Computed values

| crystal | symmetry | case | theory | remark | result |
|---|---|---|---|---|---|
| InAs | F-43m | intrinsic stacking fault on (111), under 2% tensile biaxial strain in the plane | r2SCAN | - | normal displacement across the fault (positive for expansion) 0.026 angstrom; change in electron potential energy across the fault in the direction of the cation face 0.040 eV |
| boron arsenide (BAs) | F-43m, No. 216 | (111) ISF, 2% in-plane biaxial tension (strain) | r2SCAN | - | normal displacement across the fault (positive for expansion) 0.057 angstrom; change in electron potential energy across the fault in the direction of the cation face -0.073 eV |
| zinc selenide (ZnSe) | F-43m, No. 216 | (111) ISF, 3% tensile strain normal to the plane, including the work done against the constant normal stress | r2SCAN | - | normal displacement across the fault (positive for expansion) 0.017 angstrom; change in electron potential energy across the fault in the direction of the cation face 0.010 eV |
| aluminum arsenide (AlAs) | F-43m, No. 216 | coherent twin boundary with (111) as the twin plane, rotation-type twin, normal tensile strain ε_⊥ = 3%, enthalpy at the fixed stress of that strain | r2SCAN | - | normal displacement across the fault (positive for expansion) 0.008 angstrom; change in electron potential energy across the fault in the direction of the cation face 0.017 eV |
| silicon carbide (SiC) | P63mc, No. 186 | double-layer Shockley stacking fault (6,2) on the (0001) basal plane, 4H crystal, layers counted towards the silicon face in Zhdanov notation, mobile holes at 2×10²⁰ h⁺/cm³ | r2SCAN | - | normal displacement across the fault (positive for expansion) -0.016 angstrom |
| osmium (Os) | P63/mmc, No. 194 | embedded four-layer slab with cubic stacking on (0001), for the two interfaces together | r2SCAN | rough | normal displacement across the fault (positive for expansion) 0.17 angstrom |
| gallium phosphide (GaP) | F-43m, No. 216 | (111) ISF | r2SCAN | - | normal displacement across the fault (positive for expansion) 0.033 angstrom; change in electron potential energy across the fault in the direction of the cation face -0.009 eV |
| cadmium sulfide (CdS) | P63mc, No. 186 | IDB*-type inversion domain boundary on the (10-10) plane | r2SCAN | - | normal displacement across the fault (positive for expansion) 0.099 angstrom |